r2SCAN + a Boltzmann size-effect model predicts that magnesium (space group I4/mmm) (monocrystalline with (111) top facet, current flow in the plane of that facet and normal to [10-1], zero surface specularity) (remark: not checked against measurements; in this method it relaxed into a higher symmetry; the lattice has imaginary phonons at 295 K in one or more functionals) has a square-wire resistivity at 295 K (5 nm wide) of 19.1 μΩ cm, a square-wire resistivity at 295 K (10 nm wide) of 11.3 μΩ cm and a square-wire resistivity at 295 K (20 nm wide) of 7.30 μΩ cm.